Computed values

Formula & Symmetry & Case & Functional & Remark & CBM effective mass [mₑ] \\
\hline
NbO$_{8}$TaY$_{2}$ & No. 1 & - & r2SCAN+rVV10 & - & 1.47 \\
BiO$_{2}$ScSe & No. 63 & - & r2SCAN & - & 0.57 \\
F$_{6}$KRbZr & No. 164 & - & r2SCAN & - & 4.15 \\
AlAs$_{3}$GaIn & No. 6 & - & revPBE+D3(BJ) & - & 0.04 \\
Sn4S3Se5 & Pm & sheet, 2 layers & r2SCAN+D3(BJ) & doubtful & 0.34 \\
2H-WS2 & P63/mmc & sheet, 1 layer & rev-vdW-DF2 & - & 0.32 \\
Mg4ZnHg3Se2Te6 & Cm & - & PBE & - & 0.08 \\
3R-MoS2 & R3m & sheet, 1 layer & rev-vdW-DF2 & - & 0.46 \\
Ba3Zr2SnO9 & Cmmm & - & LDA & - & 0.60 \\
CaMgO$_{6}$Si$_{2}$ & No. 148 & - & PBE+D4 & - & 0.54 \\
Bi$_{3}$Br$_{4}$O$_{4}$Sb & No. 107 & - & LDA & - & 0.45 \\
Al$_{6}$As$_{4}$BiSb & No. 21 & - & PBEsol & - & 0.10 \\